DFT results

1. cubic CsKS (cesium potassium sulfide) (space group No. 216): HSE06 with spin-orbit coupling where it matters, at 300 K hole density-of-states effective mass (HSE06) 10.76 m0
2. chalcopyrite MgSnSb2: HSE06+D3 magnetic moment per atom 0.0 Bohr magnetons per atom
3. WSi2O6 (space group C2/c): Boltzmann equation in r2SCAN+U (remark: without scattering by spins) lattice thermal conductivity anisotropy κ_max/κ_min at 300 K (r2SCAN+U, BTE) 1.83, κ_lat along the lowest-conductivity axis (T = 300 K, BTE, r²SCAN+U) 4.22 W/m-K, mean phonon thermal conductivity κph at 300 K calculated using r2SCAN with a Hubbard U correction 5.70 W/m-K
4. AgCdZnAlTe4 (space group I-4), carriers: electrons: PBEsol, with HSE06's band energies μn from full matrix elements, maximum over axes 1100 cm²/(V s), μn in the basal plane of a hexagonal, trigonal or tetragonal structure 1100 cm²/(V s), electron mobility along [001] (tetragonal) or [0001] (trigonal or hexagonal) 1100 cm²/(V s), electron weighted mobility μw (mobility × DOS mass^(3/2)) 49 cm²/(V s), momentum relaxation time τm of electrons 84 fs, n-type Seebeck coefficient magnitude predicted by that model for 10¹⁸ carriers/cm³ 220 μV/K